Calculated properties

According to DFT (PBE), Li₂MnFeO₄ (space group I4̄m2) (uniaxial [110] strain of +1%) has a unit cell dimension a of 4.095 angstrom, a cell length c of 8.593 angstrom, a D_calc of 4.348 g/cm^3, an average nearest-neighbour interatomic distance of 2.008 angstrom, a shortest bond length from Li to its first coordination sphere of 2.049 angstrom and a longest Li bond length in the first coordination shell of 2.226 angstrom. At the B3LYP level, zirconium silicate (ZrSiO₄) (space group F4̄3m) (biaxial ε∥ = -1%, (110) plane) shows a theoretical Eg^dir of 6.654 eV. According to MACE-MPA-0 (machine-learned potential), potassium metaphosphate (KPO₃) (space group R3m) (external pressure of 2 GPa) has a shear modulus (VRH average) of 7.43 GPa, a modulus of elasticity (Hill average) of 19.68 GPa, a c11 of 50.28 GPa, a c12 of 16.45 GPa, a c13 of 8.59 GPa and a c33 of 20.06 GPa. At the rev-vdW-DF2 level, SnZnO2 (space group R-3m) shows a volume per atom of 15.4 A^3/atom. According to MACE-MPA-0 (machine-learned potential), LaPdSb₂ (space group P4/nmm) has a heat of formation of -0.91 eV atom⁻¹. At the EAM (force field) level, TiMo₃Fe₈ (space group P3m1) (uniaxial [0001] strain of -0.5%) shows an energy difference ΔE with respect to the unstrained lattice of 0.248 meV per atom and a uniaxial normal stress (compression negative) of -1.189 GPa. At the DFT (PBE) level, ScIn2GaN4 (space group P3m1) (at 10 GPa) (remark: without LO-TO splitting) shows a maximum zone-center phonon frequency (no LO-TO splitting) of 698 1/cm. According to DFT (PBEsol), Hf₂WMoSi₈ (space group Cmm2) has a heat of formation of -0.46 eV atom⁻¹.